r2SCAN+rVV10 predicts that a (001)-oriented surface of vanadium(V) oxyfluoride (VOF₃) (No. 14) (F termination above O) has a filled surface states above valence top of 0.17 eV and a tensile surface stress averaged over directions of 0.0 N/m.

DFT (r2SCAN) gives the (001) Ba₃LaB₂₄ surface (No. 123) (Ba termination above B, 4 B, B, Ba, B, 4 B, B and Ba and, on the other side, B termination above 4 B, B and La) a mean surface energy of 2.31 J/m² and a mean tensile surface stress averaged over directions of -0.8 N/m.

DFT (r2SCAN) predicts that the (100) ZrMoSi surface (No. 62) (Si termination above Mo) has a tensile surface stress averaged over directions of 2.2 N/m.

hybrid DFT (HSE06) gives a substitutional Al impurity at the Mg site (AlMg) in magnesium silver antimonide (MgAgSb) (No. 120) (remark: further charges may be stable) a transition level above valence band (+1/0) of 0.30 eV and a transition level below conduction band (+1/0) of 0.00 eV.